{"compound": "Ta2Zr3", "space_group": "Fmmm", "system": "cell parameters taken from Ta2Nb3", "method": "r2SCAN", "calculated Eg [eV]": 0.00}
{"compound": "BeZn3S4", "space_group": "P-43m", "method": "DD-RSH-CAM", "calculated Eg [eV]": 4.66}